formula	symmetry	system	method	result
Hf2Sn2Se3S5	Cm	-	r²SCAN+D3(BJ)	highest zone-centre vibration of the computed cell 332.8 cm⁻¹; energy of mixing from HfSnS4 and HfSnSe4 in the P3m1 structure -5.399 meV/atom
GaTaP	P4/nmm	with the lattice vectors of TaSiP	WC	density of states within about 0.2 eV of the Fermi level 0.358 states/eV per atom